DFT results

Q: What does DFT (r2SCAN) give for a neutral zirconium self-interstitial (Zr(i)) in Zr3MgC2 [P63/mmc, hexagonal] (supercell size: 36 atoms, reference: pure elements)?
A: The energy of formation is 0.7 eV.